Calculated properties

| compound | space group | case | theory | remark | result |
|---|---|---|---|---|---|
| ScMn3S4 | Pm-3m | - | DFT-PBEsol | not the ground state | mixing enthalpy with respect to Fm-3m ScS and Fm-3m MnS -8.952 meV atom⁻¹; Poisson's ratio νH in the Hill approximation 0.249; longitudinal sound velocity vl (polycrystalline) 5.435 km s⁻¹; polycrystalline transverse sound velocity 3.141 km s⁻¹; θD^el 411.2 K |
| Ga2AsBi | I-42d | - | DFT-PBEsol | - | atomic volume 27 Å³/atom |
| Ag8Cu | P-31m | - | DFT-PBEsol | doubtful | N(E) within ~0.4 eV of EF 0.285 states/eV per atom |
| chalcopyrite ZnSiSb2(110) slab | - | 12.8 Å slab | DFT-HSE06 | - | calculated band-gap energy 0.6 eV |
| ordered Mg0.4Zn0.6S0.8Se0.2(100) slab | I-4m2 | 3.9 Å slab | DFT-HSE06 | - | average nearest-neighbor distance 2.300 Å; vertical distance between the film's topmost and bottommost nuclei 2.759 Å; closest atom–atom distance 2.249 Å |
| RbCaVI2Cl4 | C2 | - | PET-OMat-S (machine-learned potential) | - | enthalpy of formation -1.7 eV/atom |
| TiAl3-type VPt3 | - | Ir replacing vanadium, substituted fraction x = 1/8 | SevenNet-l3i5 (machine-learned potential) | - | substitution energy 1.8 eV |
| TiTa | P4/nmm | (100) surface, 8.2 Å film | DFT-PBEsol | - | N(E) within ~0.2 eV of EF 1.416 states/eV per atom |
| MgBeZn2O4 | I-42m | neutral Be-on-Zn antisite defect, 40-atom supercell, referenced to the pure elements | DFT-r2SCAN | - | formation energy E_f -2.1 eV |
| CrIr3 | P63/mmc | - | DFT (LDA) | doubtful: it includes the strain energy of another functional's geometry | enthalpy of formation -0.2 eV/atom |
| Sr4SiGeO8 | Cmmm | - | DFT-r2SCAN | doubtful | directionally averaged hole effective mass (harmonic mean) 1.427 mₑ |
| Ti7VC4 | R3m | - | DFT-PBEsol | - | enthalpy of formation -0.7 eV/atom |
| VSiO3 | - | (001) surface slab, roughly 10 angstroms thick, using the ordered phase's crystallographic axes, outermost oxygen atoms replaced by sulfur | DFT-HSE06 | - | maximum local spin moment 2.393 μ_B |
| KScSe2 | R3m | - | DFT (LDA) | doubtful: it includes the strain energy of another functional's geometry | enthalpy of formation -1.6 eV/atom |
| Sc4PdAg3 | P4/mmm | - | PET-OMat-S (machine-learned potential) | - | enthalpy of formation -0.4 eV/atom |
| Pt3Al | Pm-3m | Au replacing Pt, substituted fraction x = 1/24 | MVS | - | N(E) within ~0.4 eV of EF 0.574 states/eV per atom |